DFT results

crystal & symmetry & case & theory & remark & result \\
\hline
orthorhombic Br9Cs5Nb2S4 & Immm & neutral Nb-on-Br antisite (NbBr) (site 1 of 3), 40-atom cell & PBEsol & doubtful: two programs disagree under PBEsol & largest spin moment on one atom 4.399 μB \\
(010) fergusonite LuNbO4 surface & - & 16.2 Å film & rev-vdW-DF2 & - & electron affinity 4.04 eV \\